Hf(HCl)NCl$_{2}$ on the Hf/N-terminated (100) surface of HfN / rev-vdW-DF2 / Hf-N bond length within the adsorbate 1.86 Å